| Formula | Case | Method | Remark | Result |
|---|---|---|---|---|
| gas-phase reaction MgMe2 + NH3 → MgMe(NH2) + CH4 | - | PBE0-D3(BJ) | not checked against measurements; the barrier from the reactants' complex may be much higher | activation enthalpy at 298 K (one step, from separated reactants) 1.9 kJ/mol; activation entropy at 298 K and 1 bar (one step, from separated reactants) -131 J/(mol K) |
| silylation channel of the gas-phase TiF₄ + SiH₂Cl₂ reaction leading to Ti(SiHCl₂)F₃ + HF | - | ωB97M-V//ωB97X-D3(BJ) | not checked against measurements | activation enthalpy at 298 K (from separated reactants, singlet path) 219.2 kJ/mol |
| gas-phase ligand-exchange reaction IrF₆ + TiCl₄ → IrClF₅ + TiCl₃F | - | PW6B95-D3(BJ)//ωB97X-D3(BJ) | not checked against measurements; strong spin-orbit coupling is left out | activation enthalpy at 298 K (from separated reactants, quartet path) 70.8 kJ/mol |
| the gas-phase reaction SiMe3(NHtBu) → SiMe3(NH2) + Me2C=CH2 | - | CCSD(T)//PBE0-D3(BJ) | not checked against measurements | activation enthalpy at 298 K (one step) 296.6 kJ/mol |
| protonolysis reaction NbF₅(g) + N₂H₄(g) → Nb(NH₂NH)F₄(g) + HF(g) | - | PBE0-D3(BJ)//ωB97X-D3(BJ) | the same calculation in ωB97M-V missed its lab check on activation energies; the saddle lies below the separated products | activation enthalpy at 298 K (from separated reactants, singlet path) 5.6 kJ/mol |
| O-transfer channel of the gas-phase MoCl₄ + N₂O reaction leading to MoOCl₄ + N₂ | - | PW6B95-D3(BJ)//ωB97X-D3(BJ) | the same calculation in ωB97M-V missed its lab check on activation energies; spin-contaminated | activation enthalpy at 298 K (from separated reactants, singlet path) 129.9 kJ/mol |
| gas-phase reaction Sn(OMe)4 → SnH(OMe)3 + HCHO | - | ωB97M(2)//PBE0-D3(BJ) | not checked against measurements | activation enthalpy at 298 K (one step) 210.7 kJ/mol |
| gas-phase reaction Zn(NHMe)2 → ZnH(NHMe) + HN=CH2 | - | PBE0-D3(BJ) | not checked against measurements | activation enthalpy at 298 K (one step) 175.6 kJ/mol; activation entropy at 298 K and 1 bar (one step) -13 J/(mol K) |
| gas-phase reaction GeCl3(OiPr) → GeCl3(OH) + propene | - | PBE0-D3(BJ) | not checked against measurements | activation enthalpy at 298 K (one step) 217.2 kJ/mol; activation entropy at 298 K and 1 bar (one step) 9 J/(mol K) |
| gas-phase reaction PI3 + NH3 → PI2(NH2) + HI | - | ωB97M-V//PBE0-D3(BJ) | not checked against measurements; the barrier from the reactants' complex may be much higher | activation enthalpy at 298 K (one step, from separated reactants) 30.9 kJ/mol; Gibbs energy of activation at 298 K and 1 bar (one step, from separated reactants) 73 kJ/mol; Gibbs energy of activation at 500 K and 1 bar (one step, from separated reactants) 102 kJ/mol; Gibbs energy of activation at 700 K and 1 bar (one step, from separated reactants) 131 kJ/mol |
| the gas-phase reaction Si(CH3)3(N(CH3)2) + HOSiH2OSiH2OH → Si(CH3)3(OSiH2OSiH2OH) + HN(CH3)2 | second reactant: a molecular model of a pair of neighbouring silanols; surface modeled: silica | r²SCAN-D4//ωB97X-D3(BJ) | not checked against measurements; a proton relay through the neighboring OH wasn't searched, and can be far lower; part of the path wasn't followed, so the barrier may be higher | activation enthalpy at 298 K (from separated reactants, singlet path) 17.6 kJ/mol |
| gas-phase reaction Ta(NEtMe)5 + H2O → Ta(NEtMe)4(OH) + HNEtMe | - | PBE0-D3(BJ) | not checked against measurements; the reactants first form a complex; the barrier from the reactants' complex may be much higher | activation enthalpy at 298 K (one step, from separated reactants) -6.3 kJ/mol; activation entropy at 298 K and 1 bar (one step, from separated reactants) -166 J/(mol K) |
| the gas-phase reaction B(OtBu)3 + H2O → B(OH)(OtBu)2 + tBuOH | - | r²SCAN-D4//PBE0-D3(BJ) | not checked against measurements; the barrier from the reactants' complex may be much higher | activation enthalpy at 298 K (one step, from separated reactants) 84.4 kJ/mol |
| the gas-phase reaction RhI3 + NH3 → RhI2(NH2) + HI | - | ωB97M-V//PBE0-D3(BJ) | not checked against measurements; the saddle lies below the separated products; the barrier from the reactants' complex may be much higher | activation enthalpy at 298 K (one step, from separated reactants) 58.4 kJ/mol; Gibbs energy of activation at 298 K and 1 bar (one step, from separated reactants) 99 kJ/mol; Gibbs energy of activation at 500 K and 1 bar (one step, from separated reactants) 127 kJ/mol; Gibbs energy of activation at 700 K and 1 bar (one step, from separated reactants) 154 kJ/mol |
| gas-phase reaction WF6 + SiH3OSiOSiH3 → W(SiF(OSiH3)2)F5 | second reactant: a molecular model of a twofold Si, which is a silylene; surface modeled: silica | PW6B95-D3(BJ)//ωB97X-D3(BJ) | not checked against measurements | activation enthalpy at 298 K (from separated reactants, singlet path) -6.1 kJ/mol |
| gas-phase ligand-exchange reaction Si(CH₃)₄ + BH₃ → SiH(CH₃)₃ + BH₂CH₃ | - | CCSD(T)//ωB97X-D3(BJ) | not checked against measurements | activation enthalpy at 298 K (from separated reactants, singlet path) 59.6 kJ/mol |
| silylation channel of the gas-phase CuCl + SiH₂Cl₂ reaction leading to Cu(SiHCl₂) + HCl | - | PBE0-D3(BJ)//ωB97X-D3(BJ) | not checked against measurements | activation enthalpy at 298 K (from separated reactants, singlet path) 66.9 kJ/mol |
| gas-phase reaction AlH2Cl → AlH + HCl | - | ωB97M-V//PBE0-D3(BJ) | this method missed its lab check on main-group barriers | activation enthalpy at 298 K (one step) 299.9 kJ/mol |
| the gas-phase reaction AlH2(NEt2) → AlH2(NHEt) + C2H4 | - | CCSD(T)//PBE0-D3(BJ) | not checked against measurements | activation enthalpy at 298 K (one step) 313.4 kJ/mol |
| gas-phase reaction Pt(Me-amd)2 + H2O → Pt(OH)(Me-amd) + HMe-amd | Me-amd: N,N'-dimethylacetamidinato | ωB97M(2)//PBE0-D3(BJ) | not checked against measurements; the saddle lies below the separated products; the barrier from the reactants' complex may be much higher | activation enthalpy at 298 K (one step, from separated reactants) 71.8 kJ/mol |
| the gas-phase reaction TaH(NMe2)4 → Ta(NMe2)3 + HNMe2 | - | ωB97M(2)//PBE0-D3(BJ) | not checked against measurements; the saddle lies below the separated products | activation enthalpy at 298 K (one step) 208.1 kJ/mol |
| the gas-phase reaction Hhfac → CF3CCC(CF3)O + H2O | Hhfac: hexafluoroacetylacetone (enol), hfac: hexafluoroacetylacetonate | r²SCAN+rVV10//PBE0-D3(BJ) | the same calculation in ωB97M-V missed its lab check on main-group barriers | activation enthalpy at 298 K (one step) 354.0 kJ/mol |
| addition reaction MoOCl₄ + SiH₂Cl₂ → Mo(SiH₂ClO)Cl₅ in the gas phase | - | CCSD(T)//ωB97X-D3(BJ) | not checked against measurements; its basis overbinds saddles with such heavy atoms, so the barrier is probably too low | activation enthalpy at 298 K (from separated reactants, singlet path) 113.0 kJ/mol |
| addition reaction WO₂Cl₂ + H₂ → W(OH)₂Cl₂ in the gas phase | - | PW6B95-D3(BJ)//ωB97X-D3(BJ) | not checked against measurements; strong spin-orbit coupling is left out | activation enthalpy at 298 K (from separated reactants, singlet path) 243.5 kJ/mol |
| gas-phase reaction BH2(NHtBu) → BH2(NH2) + Me2C=CH2 | - | PBE0-D3(BJ) | not checked against measurements | activation enthalpy at 298 K (one step) 323.8 kJ/mol; activation entropy at 298 K and 1 bar (one step) 25 J/(mol K) |
| the gas-phase reaction HfCp2Cl2 + SiH3OSiOSiH3 → Hf(SiCl(OSiH3)2)Cp2Cl | second reactant: a molecular model of a twofold Si, which is a silylene; surface modeled: silica | PBE0-D3(BJ)//ωB97X-D3(BJ) | not checked against measurements | activation enthalpy at 298 K (from separated reactants, singlet path) -30.1 kJ/mol |
| the gas-phase oxidative addition RhCp + H2O → RhHCp(OH) | - | ωB97M-V//ωB97X-D3(BJ) | this method missed its lab check on activation energies | activation enthalpy at 298 K (from separated reactants, singlet path) 38.8 kJ/mol |
| the gas-phase reaction SnF4 + NH3 → SnF3(NH2) + HF | - | ωB97M-V//PBE0-D3(BJ) | not checked against measurements; the saddle lies below the separated products; the reactants first form a complex; the barrier from the reactants' complex may be much higher | activation enthalpy at 298 K (one step, from separated reactants) -6.5 kJ/mol; Gibbs energy of activation at 298 K and 1 bar (one step, from separated reactants) 35 kJ/mol; Gibbs energy of activation at 500 K and 1 bar (one step, from separated reactants) 64 kJ/mol; Gibbs energy of activation at 700 K and 1 bar (one step, from separated reactants) 93 kJ/mol |
| silylation channel of the gas-phase TaF₅ + SiH₄ reaction leading to Ta(SiH₃)F₄ + HF | - | PW6B95-D3(BJ)//ωB97X-D3(BJ) | not checked against measurements | activation enthalpy at 298 K (from separated reactants, singlet path) 177.4 kJ/mol |
| gas-phase reaction Hf(CH3O)(MeCp)2(CH3) + Si(NH2)4 → Hf(CH3O)(MeCp)2(NH2) + Si(CH3)(NH2)3 | second reactant: a molecular model of an amino group; surface modeled: silicon nitride | PW6B95-D3(BJ)//ωB97X-D3(BJ) | not checked against measurements; another of the model's groups binds in the highest saddle, which may lie too low; part of the path wasn't followed, so the barrier may be higher | activation enthalpy at 298 K (from separated reactants, singlet path) 78.1 kJ/mol |
| gas-phase reaction BiH2I → BiH + HI | - | ωB97M(2)//ωB97M-V | not checked against measurements; the products need a change of spin | activation enthalpy at 298 K (one step) 139.2 kJ/mol |
| protonolysis reaction SiH(CH₃)₃(g) + HCOOH(g) → Si(CH₃)₃(OCHO)(g) + H₂(g) | - | PBE0-D3(BJ)//ωB97X-D3(BJ) | the same calculation in ωB97M-V missed its lab check on activation energies | activation enthalpy at 298 K (from separated reactants, singlet path) 103.5 kJ/mol |